First-principles data

Within harmonic transition-state theory on r2SCAN+rVV10//rev-vdW-DF2, the reaction CoH(PF3)4* → CoH(PF3)3* + PF3* on Co/Si-terminated CoSi(100) (remark: the same calculation in rev-vdW-DF2 missed its lab check on barriers; only an estimate, as no saddle converged; the slab's lower magnetic state isn't used) is found to have a log10 of the forward rate constant in s⁻¹ (200 °C) of 6.6, a log10 of the forward rate constant in s⁻¹ (300 °C) of 7.5, a log10 of the forward rate constant in s⁻¹ (400 °C) of 8.0 and a log10 of the reaction probability per collision from the gas (300 °C) of -2.9.
Within harmonic transition-state theory on r2SCAN+rVV10//rev-vdW-DF2, *IrF2 → *IrF + *F over Ir(211) (remark: the same calculation in rev-vdW-DF2 missed its lab check on barriers; no saddle was found on the path) is found to have a log10 of the forward rate constant in s⁻¹ (200 °C) of 11.4, a log10 of the forward rate constant in s⁻¹ (300 °C) of 11.8, a log10 of the forward rate constant in s⁻¹ (400 °C) of 12.1 and a log10 of the backward rate constant in s⁻¹ (300 °C, per site at unit coverages) of 4.8.
the reaction C2H4* → 2 CH2* on Si-terminated C49-TiSi2(021) (axes a < c < b) was studied in harmonic transition-state theory on optB88-vdW//rev-vdW-DF2 (remark: the same calculation in rev-vdW-DF2 missed its lab check on barriers), where its log10 of the forward rate constant in s⁻¹ (200 °C) equals 5.3, its log10 of the forward rate constant in s⁻¹ (300 °C) equals 6.6, its log10 of the forward rate constant in s⁻¹ (400 °C) equals 7.6, its log10 of the backward rate constant in s⁻¹ (300 °C, per site at unit coverages) equals 5.2 and its log10 of the reaction probability per collision from the gas (300 °C) equals -0.8.
Within harmonic transition-state theory on RPBE//rev-vdW-DF2, the reaction Ru(chd)(CO)* → Ru(chd)* + CO* on Al-terminated RuAl(100) (chd: 1,3-cyclohexadiene) (remark: the saddle has no imaginary mode on a rigid slab) is found to have a log10 of the forward rate constant in s⁻¹ (200 °C) of -6.0, a log10 of the forward rate constant in s⁻¹ (300 °C) of -2.8, a log10 of the forward rate constant in s⁻¹ (400 °C) of -0.6 and a log10 of the backward rate constant in s⁻¹ (300 °C, per site at unit coverages) of 4.1.
SiCl2I2* -> SiClI2* + Cl* on IrSi(011) with Si termination, in the b < a < c setting was studied in harmonic transition-state theory on rev-vdW-DF2 (remark: this method missed its lab check on barriers; only an estimate, as no saddle converged), where its log10 of the forward rate constant in s⁻¹ (200 °C) equals 7.1, its log10 of the forward rate constant in s⁻¹ (300 °C) equals 8.2, its log10 of the forward rate constant in s⁻¹ (400 °C) equals 9.0, its log10 of the backward rate constant in s⁻¹ (300 °C, per site at unit coverages) equals -7.3 and its log10 of the reaction probability per collision from the gas (300 °C) equals -1.9.
the reaction HCO* → CH* + O* on Mo(110) precovered with 10.7 O per nm² (1.12 nm² cell) was studied in harmonic transition-state theory on RPBE//rev-vdW-DF2 (remark: the layer has a lower arrangement that the search missed; the barrier may be far too high, as the path may not begin at the reactant's lowest pose), where its log10 of the forward rate constant in s⁻¹ (200 °C) equals -2.8, its log10 of the forward rate constant in s⁻¹ (300 °C) equals -0.1, its log10 of the forward rate constant in s⁻¹ (400 °C) equals 1.8 and its log10 of the backward rate constant in s⁻¹ (300 °C, per site at unit coverages) equals -11.2.
the reaction SiH3F* → SiH3* + F* on Si-terminated PtSi(011) (axes b < a < c) was studied in harmonic transition-state theory on rev-vdW-DF2 (remark: this method missed its lab check on barriers), where its log10 of the forward rate constant in s⁻¹ (200 °C) equals 5.7, its log10 of the forward rate constant in s⁻¹ (300 °C) equals 6.7, its log10 of the forward rate constant in s⁻¹ (400 °C) equals 7.4, its log10 of the backward rate constant in s⁻¹ (300 °C, per site at unit coverages) equals -4.2 and its log10 of the reaction probability per collision from the gas (300 °C) equals -6.0.
Within harmonic transition-state theory on RPBE//rev-vdW-DF2, the reaction SiClOH* → OH* + SiCl* on Si-terminated tetragonal MoSi2(112) (remark: the surface itself rearranges) is found to have a log10 of the forward rate constant in s⁻¹ (200 °C) of 7.6, a log10 of the forward rate constant in s⁻¹ (300 °C) of 8.5, a log10 of the forward rate constant in s⁻¹ (400 °C) of 9.0 and a log10 of the backward rate constant in s⁻¹ (300 °C, per site at unit coverages) of 6.0.
Within harmonic transition-state theory on rev-vdW-DF2, *CCHCH(O)CH2CC → *CCCH2CH(O)CC + *H over W(110) (remark: this method missed its lab check on barriers) is found to have a log10 of the forward rate constant in s⁻¹ (200 °C) of 5.5, a log10 of the forward rate constant in s⁻¹ (300 °C) of 6.9, a log10 of the forward rate constant in s⁻¹ (400 °C) of 7.9 and a log10 of the backward rate constant in s⁻¹ (300 °C, per site at unit coverages) of 4.2.
the surface dissociation step AlFI3* + * → AlFI2* + I* on Al/Rh-terminated RhAl(110) was studied in harmonic transition-state theory on rev-vdW-DF2 (remark: this method missed its lab check on barriers; an adsorbate has partly split; the barrier may be too low, as DFT didn't follow the whole path), where its log10 of the forward rate constant in s⁻¹ (200 °C) equals 10.5, its log10 of the forward rate constant in s⁻¹ (300 °C) equals 10.8 and its log10 of the forward rate constant in s⁻¹ (400 °C) equals 11.0.
Within harmonic transition-state theory on rev-vdW-DF2, AlHF2(a) → AlF2(a) + H(a) on the Al-terminated (110) face of Al3Ti (remark: this method missed its lab check on barriers) is found to have a log10 of the forward rate constant in s⁻¹ (200 °C) of 10.1, a log10 of the forward rate constant in s⁻¹ (300 °C) of 10.8, a log10 of the forward rate constant in s⁻¹ (400 °C) of 11.2, a log10 of the backward rate constant in s⁻¹ (300 °C, per site at unit coverages) of 11.0 and a log10 of the reaction probability per collision from the gas (300 °C) of 0.0.
the reaction Zn(C2H5)F* → ZnF* + C2H5* on Ru(0001) was studied in harmonic transition-state theory on r2SCAN+rVV10//rev-vdW-DF2 (remark: the same calculation in rev-vdW-DF2 missed its lab check on barriers; the saddle is mainly another motion than the bond's breaking), where its log10 of the forward rate constant in s⁻¹ (200 °C) equals 11.1, its log10 of the forward rate constant in s⁻¹ (300 °C) equals 11.3, its log10 of the forward rate constant in s⁻¹ (400 °C) equals 11.5, its log10 of the backward rate constant in s⁻¹ (300 °C, per site at unit coverages) equals 6.2 and its log10 of the reaction probability per collision from the gas (300 °C) equals 0.0.
the splitting of Co(acac)2 adsorbed on Co(0001) into surface-bound Co(CH3C(O)CHC(CH2)O)(acac) and one H adatom (acac: acetylacetonate) was studied in harmonic transition-state theory on rev-vdW-DF2 (remark: this method missed its lab check on barriers; it probably has a faster way to split), where its log10 of the forward rate constant in s⁻¹ (200 °C) equals 10.5, its log10 of the forward rate constant in s⁻¹ (300 °C) equals 10.9, its log10 of the forward rate constant in s⁻¹ (400 °C) equals 11.2, its log10 of the backward rate constant in s⁻¹ (300 °C, per site at unit coverages) equals 7.0 and its log10 of the reaction probability per collision from the gas (300 °C) equals 0.0.
Within harmonic transition-state theory on optB88-vdW//rev-vdW-DF2, the reaction RhCl(PF3)2* → RhCl(PF3)* + PF3* on Rh(111) precovered with 10.2 Si per nm² (1.57 nm² cell) (remark: the same calculation in rev-vdW-DF2 missed its lab check on clean surfaces' barriers; an adsorbed state may be short-lived; it may split as it lands; the surface itself rearranges; only an estimate, as no saddle converged; may be too fast, as any rise to the separated fragments isn't counted) is found to have a log10 of the forward rate constant in s⁻¹ (200 °C) of 6.6, a log10 of the forward rate constant in s⁻¹ (300 °C) of 7.5 and a log10 of the forward rate constant in s⁻¹ (400 °C) of 8.2.
Within harmonic transition-state theory on r2SCAN+rVV10//rev-vdW-DF2, the reaction NH2* → NH* + H* on Ni-terminated δ-Ni2Si(100) (axes b < a < c) (remark: the same calculation in rev-vdW-DF2 missed its lab check on barriers) is found to have a log10 of the forward rate constant in s⁻¹ (200 °C) of -2.6, a log10 of the forward rate constant in s⁻¹ (300 °C) of 0.2, a log10 of the forward rate constant in s⁻¹ (400 °C) of 2.1 and a log10 of the backward rate constant in s⁻¹ (300 °C, per site at unit coverages) of 4.6.
the surface dissociation step SiI4* + * → SiI3* + I* on Ni/Si-terminated NiSi(111) was studied in harmonic transition-state theory on rev-vdW-DF2 (remark: this method missed its lab check on barriers; the saddle is mainly another motion than the bond's breaking), where its log10 of the forward rate constant in s⁻¹ (200 °C) equals 12.4, its log10 of the forward rate constant in s⁻¹ (300 °C) equals 12.4, its log10 of the forward rate constant in s⁻¹ (400 °C) equals 12.4, its log10 of the backward rate constant in s⁻¹ (300 °C, per site at unit coverages) equals -4.8 and its log10 of the reaction probability per collision from the gas (300 °C) equals 0.0.